Computed values

According to BEEF-vdW, a silicon substitutional on carbon in Nb4AlSnC2 (P-6m2, no. 187) (site fraction 1/8) has an electronic DOS in a window of about ±0.4 eV centered on the Fermi energy of 0.507 states/eV per atom.

At the r²SCAN level, Au4Ag5 (I4/mmm, no. 139) shows a calculated band gap E_g of 0.00 eV.

According to MACE-MPA-0+D3(BJ) (machine-learned potential), a neutral sodium interstitial in Na2Ga2GeS6 (Fdd2, no. 43) (44-atom supercell, referenced to the pure elements) has an E_f of -1.32 eV.

At the WC level, the (001) face of SrPtH4 (Immm, no. 71) (film thickness 3.5 Å) shows a CBM depth below vacuum of 4.14 eV.

According to GGA-PBEsol, Fr3K2AgSb2 (R-3m) has a K_0 of 16 GPa.

At the LDA level, the (10-11) face of Sc2Te3 (scandium sesquitelluride) (R-3c, no. 167) (film thickness 8.9 Å) shows an ionization potential of 5.56 eV.

At the r²SCAN level, La2Au4AgGe3 (P-4m2, no. 115) shows a lattice constant a of 4.447 Å and a unit-cell parameter c of 10.78 Å.

According to GGA-PBEsol, the (110) face of Ag7Cu3 (P4/mmm, no. 123) (film thickness 8.1 Å) has an E_vac − E_F of 4.42 eV.